DFT results

formula; symmetry; case; method; energy of formation [eV per atom]
Li4Sr3Si2N6; C2/m; -; PBE0; -0.96
PbTcO3; I4/mcm, tetragonal; -; r2SCAN; -1.50
LiCuO2; R-3m, rhombohedral; -; r2SCAN+U+rVV10; -1.26
In2W2Mo3O10; P-1, triclinic; -; r2SCAN; -1.75
CaTbTl2; P4/mmm; -; BEEF-vdW; -0.33
Ac4O5Te; P-3m1, trigonal; -; r2SCAN; -3.37
Cs2I; P4_2/mnm, tetragonal; -; r2SCAN; -1.12
CsSrRu2Rh2As4; P-4m2, tetragonal; -; r2SCAN; -0.77
CsSnCl3; Pnma, orthorhombic; -; HSE06; -1.51
LiYGe; F-43m, cubic; -; r2SCAN; -0.69
Au2NiGe; P21; no spin; r2SCAN; -0.07
Mg3HfTi5O3N6; I4mm; -; r2SCAN; -2.24
BaB3P5; P-42_1m, tetragonal; -; PBEsol; -0.43
Pd4In3Al; R3, rhombohedral; -; r2SCAN; -0.62
Y24UMo3O48; R-3, rhombohedral; -; r2SCAN; -3.63
Th2Ir2Pt4Ga; P-1; -; r2SCAN; -0.96
GdFeO3-type BaZrS3; -; -; r2SCAN; -2.14
GeSi2P3; P4/m, tetragonal; -; r2SCAN; -0.13
KW3Te3; R-3, rhombohedral; -; r2SCAN+rVV10; -0.07
marcasite-type RuP2; Pnnm, orthorhombic; -; r2SCAN; -0.69
Li6Sr2PbO6; R-3, rhombohedral; -; PBEsol; -1.95
RbSbO2; C2/c, monoclinic; -; r2SCAN+rVV10; -1.68
Tm3Pd3Ga8; Immm, orthorhombic; -; r2SCAN; -0.76
Li3AgAu2Ga6O12; P-31m, trigonal; -; r2SCAN; -1.78
MnHf3Se7; P-3, trigonal; -; r2SCAN+rVV10; -1.42
Ca2Cd2P2Se; R-3m; -; r2SCAN; -1.18
ZrZn5; F-43m, cubic; -; r2SCAN; -0.03
Cd3Te2S; P3m1; -; r2SCAN; -0.60
CsIr3O6; P6_3/mcm, hexagonal; no spin; r2SCAN; -0.94
FeGaCrO4; P4_122, tetragonal; -; r2SCAN+U; -2.08
Co2ZnGa4Ge; Cmm2, orthorhombic; -; r2SCAN+rVV10; -0.13
Ca10Al3Ti4Ta3Si10O50; P-1, triclinic; -; r2SCAN; -3.29